Calculated properties

C interstitial (C_i) near the interface, nitrided SiO2 on 4H-SiC polar faces (0.6 Å into the amorphous SiO2 from interface 2, the C face, (000-1), of 4H-SiC against nitrided SiO2, bonded to 2 C at charge +2, bonded to 1 C + 3 Si at charge -2) was studied in r2SCAN meta-GGA (remark: one site in one model; one charge is only metastable; includes a wider rearrangement of the stack; its depth differs with its charge; the same calculation in HSE06 missed its lab check), where its ε(-1/-2) − E_VBM, 4H-SiC equals 3.96 eV.